Calculated properties

Calculations on [TiO(C9H6NO)(OH)3]²⁻(aq) (distorted octahedral, singlet, ligand bound by 1 phenolic O and 1 ring N; ligand, in any protonation state: 8-hydroxyquinolinate) with B3LYP-D4/C-PCM with no outer waters yield a highest normal-mode frequency (harmonic) of 3816 cm^-1.
Calculations on Mn(Zr) in m-ZrO2 (overall spin moment 1 μB when the defect charge is +2, 2 μB when it is +1) with HISS (remark: the spin is unsure; may be a broken-symmetry spin state; such values missed their lab check) yield an emission FWHM at 0 K for electron capture in charge state +2 of 0.58 eV.
With r2SCAN on HSE06 geometries, we obtain for the (S(N) + V(Al)) complex in 2H-AlN (charge +1, spin 3/2, about Cs symmetry, nucleus: N with 3 Al at 1.88 to 1.90 Å, with the most spin, mean of 3 alike) (remark: the ground state is unsure; in a test radical the isotropic part was over 25% off the all-electron value) a ¹⁴N isotropic hyperfine coupling constant of 17.1 MHz and a nitrogen-14 anisotropic hyperfine parameter (A∥ − a)/2 of 12.3 MHz.
Calculations on the polar Pca2₁ phase of Hf0.5Zr0.5O2 with 6.25 cat.% Ca and compensating vacancies on 3.12% of O sites (epitaxial constraint: polar phase (001), biaxial strain +2%, orientation of lowest energy for this phase, 1 SQS, Hf15Zr15Ca2O62) with LDA (remark: not checked against measurements) yield a ΔE vs. polar Pca21 film of -17.3 meV per formula unit.
With B3LYP-D4/C-PCM, we obtain for the second transition state for breaking the Si-N bond between Si(OH)2F and NHSiH3 by the HF2⁻ anion with the NH4⁺ cation in water, in a cluster model of silicon nitride (3 further explicit waters, etchant at 1 mol/L, its parts already together, associative path; at this point: H transfer) a Si(central)–N(leaving) bond length of 1.809 Å and an imaginary frequency magnitude of 964 cm^-1.
With HSE06, we obtain for the (Mg(In) + V(P)) complex in zincblende InP (charge +1, spin 1/2, about C3v symmetry, nucleus: In with 4 P at 2.55 to 2.59 Å, 4.02 Å from the atom with the most spin, mean of 6 alike) (remark: this charge is never the stable one; the isotropic part lacks core polarization) a ¹¹⁵In isotropic hyperfine constant of 42.3 MHz and an anisotropic ¹¹⁵In hyperfine interaction constant b (A∥ = a + 2b) of 2.50 MHz.
Calculations on the W_Mo defect in an MIM stack of amorphous Al2O3 between Mo(110) electrodes with an excess of 6.2 O/nm² (electrode surface layer at interface 1, local coordination 6×Mo + 3×O, areal concentration 8.9×10¹³ cm⁻²) with LAK (remark: one site in one model; not checked against measurements) yield a formation energy at the electrode's Fermi level (against bcc W and bcc Mo) of 0.45 eV.
Calculations on an O atom (neighbours Zn at 1.86 Å (which has 4 O), In at 2.04 Å (6 O), In at 2.05 Å (5 O)) in amorphous In-Ga-Zn-O (In:Ga:Zn = 4:2:3) (no defects, quench #6, broadening = 1 eV, energy calibrated to expt. ZnO peak) with r2SCAN with a full core hole (remark: not checked against measurements; a learned potential made the glass) yield an O K-edge XANES peak height (absolute cross section, peak 1 of 4) of 1.12 Mb, an O K-edge XANES peak height (absolute cross section, 2nd of 4 peaks) of 0.76 Mb, an O K-edge XANES peak cross-section (peak 3 of 4) of 0.80 Mb and an O K-edge absorption cross section at the 4th of 4 peaks of 0.46 Mb.